Computed values

Q: What does r2SCAN give for rhombohedral TlReF6 [R-3m]?
A: The convex hull distance ΔE_hull is 23 meV atom⁻¹, the atomization energy per atom is 4.17 eV/atom, the density ρ is 6.16 g/cm^3 and the E_form (SOC) is -2.264 eV/atom.

Task: estimate the r2SCAN result for YRu [P63/mmc].
Answer: imaginary dielectric function ε2 (interband only) at 0.5 eV 7.4, imaginary dielectric function ε2 (interband only) at 0.75 eV 9.8, imaginary dielectric function ε2 (interband only) at 1 eV 12, imaginary dielectric function ε2 (interband only) at 1.25 eV 12, imaginary dielectric function ε2 (interband only) at 1.5 eV 9.7 and imaginary dielectric function ε2 (interband only) at 2 eV 21

Q: What does HSE06 give for LaAu3Sb2 [P-1]?
A: The calculated band-gap energy (incl. SOC) is 0.00 eV.

Task: estimate the r2SCAN result for cubic Laves phase HfNi2 (remark: metallic, and in good metals electrons carry most of the heat).
Answer: κe (Wiedemann–Franz, 300 K) 13 W m-1 K-1, B/G 2.06, vl 5.14 km/s, sound velocity vT (shear mode) 2.79 km/s, average elastic wave velocity vm 3.12 km/s, Debye temperature TD 390 K and amorphous limit of the lattice thermal conductivity 1.1 W m-1 K-1

Q: What does r2SCAN give for monoclinic La2PdSi [P21/m]?
A: The average Bader volume per La atom is 24.7 Å³, the average Bader volume per Pd atom is 27.8 Å³ and the average Bader volume per Si atom is 28.6 Å³.

Q: What does r2SCAN give for monoclinic AgHgPS3 [Cc]?
A: The average volume per atom is 22.1 Å³/atom.

Task: estimate the r2SCAN+U result for monoclinic Sr2AcUO6 [P21/c].
Answer: magnetization M 0.10 μB per atom

Task: estimate the r2SCAN result for tetragonal ScTiCu4ZnGa [P4/mmm].
Answer: bare Drude plasma energy 4.17 eV, position of the lowest plasmon resonance 14.48 eV, localised surface plasmon Q factor (−ε1/ε2) for 633 nm light 0.01, solar energy absorption of an opaque layer 48 %, T_lum (film thickness 10 nm) 38 % and hyperbolic bandwidth 0.00 eV

Task: estimate the r2SCAN result for monoclinic Ca2AmSbO6 [Pc].
Answer: E_f -2.76 eV/atom

Q: What does r2SCAN+U give for monoclinic K2PbUCl8 [P2/m]?
A: The m*h,b is 1.5 m0 and the hole effective mass at 2° from [101] is 1.7 m0.

Q: What does r2SCAN give for LaMnFeC2 [I-4m2]?
A: The imaginary dielectric function ε2 (interband only) at 0.5 eV is 39, the imaginary dielectric function ε2 (interband only) at 0.75 eV is 35, the imaginary dielectric function ε2 (interband only) at 1 eV is 29, the imaginary dielectric function ε2 (interband only) at 1.25 eV is 23, the imaginary dielectric function ε2 (interband only) at 1.5 eV is 23 and the imaginary dielectric function ε2 (interband only) at 2 eV is 17.

Task: estimate the r2SCAN+U+rVV10 result for WBr3Cl [P-1].
Answer: average Bader volume per W atom 14.3 Å³, average Bader volume per Br atom 33.4 Å³ and average Bader volume per Cl atom 26.8 Å³

Task: estimate the r2SCAN + SOC result for C12H8Cl2O9Pb2S2 [P-1].
Answer: r2SCAN Eg w/ SOC 3.13 eV

Q: What does r2SCAN+rVV10 give for tetragonal La2Sb2TeS [P4mm]?
A: The imaginary dielectric function ε2 (interband only) at 3 eV is 8.7 and the imaginary dielectric function ε2 (interband only) at 5 eV is 9.6.

Task: estimate the r2SCAN result for orthorhombic Mg2ZrIr2 [Cmmm].
Answer: imaginary dielectric function ε2 (interband only) at 0.5 eV 40, imaginary dielectric function ε2 (interband only) at 0.75 eV 25, imaginary dielectric function ε2 (interband only) at 1 eV 22, imaginary dielectric function ε2 (interband only) at 1.25 eV 25, imaginary dielectric function ε2 (interband only) at 1.5 eV 26 and imaginary dielectric function ε2 (interband only) at 2 eV 26

Q: What does r2SCAN give for trigonal ScCu2P2 [P-3m1]?
A: The partial DOS of Sc 3d states at EF per eV and Sc atom is 0.31, the partial DOS of Cu 3d states at EF per eV and Cu atom is 0.27 and the partial DOS of P 3p states at EF per eV and P atom is 0.52.